Computed values

Formula & Space group & Functional & Remark & E_f [eV per atom] \\
\hline
K2MgSnSe4 & I-4 & PET-OMAD-S (machine-learned potential) & - & -0.94 \\
Ni6NbSi & P-6m2, no. 187 & DFT-HSE06 & doubtful: it includes the strain energy of another functional's geometry & -0.23 \\
Rh3Pt & Pmm2, no. 25 & PET-OMAD-S (machine-learned potential) & - & 0.03 \\
CsK2H6N3 & Cm & revTPSS & doubtful: it includes the strain energy of another functional's geometry & -0.24 \\
PbGeSnSSe2 & Amm2 & DFT-r2SCAN & - & -0.37 \\
SnHf2SSe5 & P3m1, no. 156 & HSE06+D3(BJ) & - & -1.23 \\
Sn2AlFe4V & R-3m, no. 166 & RPA@r2SCAN & - & -0.06 \\
ordered Pt3Si0.5Ge0.5 & I-42m, no. 121 & rev-vdW-DF2 & doubtful: it includes the strain energy of another functional's geometry & -0.34 \\